DFT results

We ran ωB97M-V//r2SCAN+rVV10 on MoCl5 on fluorinated β-phase Ga2O3(010) with terminal and bridging F densities of 2.9 and 8.7 nm⁻² (coverage 0.73 per nm², reacted: split into MoFCl4 (with F from the surface, on F and Ga) and Cl (on Ga), 1 Mo-Cl bond opened) (remark: not checked against measurements; the surface is metastable, as it has a lower form; other products may be lower) and found that its adsorption energy with surface reaction, referenced to the gas-phase molecule (exothermic negative) is -2.15 eV.
We ran RPBE-D3//r2SCAN+rVV10 on SiMe4 adsorbed on bare β-Si3N4(0001) (coverage 0.67 per nm², reacted: split into SiC4H9 (on Si) and 3 × H (on N), 3 C-H bonds opened) (remark: not checked against measurements; the surface is metastable, as it has a lower form; other products may be lower) and found that its adsorption energy with surface reaction, referenced to the gas-phase molecule (exothermic negative) is -6.86 eV.
We ran HSE06-D3//r2SCAN+rVV10 on MoCl5 adsorbed on low-cristobalite SiO2(101) with a surface Si–CH3 density of 4.9 nm⁻² (coverage 0.61 per nm², reacted: split into MoCH3Cl4 (with CH3 from the surface, unbound) and Cl (on Si), 1 Mo-Cl bond opened) (remark: not checked against measurements; other products may be lower) and found that its adsorption energy with surface reaction, referenced to the gas-phase molecule (exothermic negative) is -0.62 eV.
When Hf(NMe2)4 adsorbed on GaN(10-10), with one OH on each top Ga and one H on each top N (coverage 1.01 per nm², reacted: split into HfC6H18N3 (on O) and C2H7N (with H from the surface, unbound), 1 Hf-N bond opened) is calculated with HSE06-D3//r2SCAN+rVV10 (remark: not checked against measurements; other products may be lower), the adsorption energy with surface reaction, referenced to the gas-phase molecule (exothermic negative) is -2.30 eV.
When BCl3 on F-terminated Si(111), all top-layer Si dangling bonds capped by F (coverage 0.87 per nm², reacted: split into BFCl2 (with F from the surface, unbound) and Cl (on Si), 1 B-Cl bond opened) is calculated with rev-vdW-DF2//r2SCAN+rVV10 (remark: not checked against measurements; an idealized termination; other products may be lower), the adsorption energy with surface reaction, referenced to the gas-phase molecule (exothermic negative) is -0.65 eV.
When F2 adsorbed on bare bixbyite-structured In2O3(111) (coverage 0.56 per nm², reacted: split into 2 × F (on In), 1 F-F bond opened) is calculated with r2SCAN+rVV10 (remark: not checked against measurements; other products may be lower), the adsorption energy with surface reaction, referenced to the gas-phase molecule (exothermic negative) is -4.06 eV.
We ran RPBE-D3//r2SCAN+rVV10 on Zr(NEtMe)4 adsorbed on hydroxylated rutile SnO2(110), with 4.7 terminal OH and 4.7 bridging OH per nm² (coverage 0.58 per nm², reacted: ZrC12H33N4 (with H from the surface, on O)) (remark: not checked against measurements; depends on the slab's thickness; other products may be lower) and found that its adsorption energy with surface reaction, referenced to the gas-phase molecule (exothermic negative) is -2.05 eV.